Computed values

formula  functional  remark  energy of formation from Al(s), CH₄(g), NH₃(g) and H₂(g) [eV]
adsorption system AlH(N(CH₃)₃) on ruthenium (0001)  RPBE//rev-vdW-DF2  the same calculation in rev-vdW-DF2 missed its lab check  1.23